Computed values

[r²SCAN+rVV10] SnSe3 (110) surface [Cmcm] (remark: perhaps lowered by a distortion): γ_surf = 0.15 J/m^2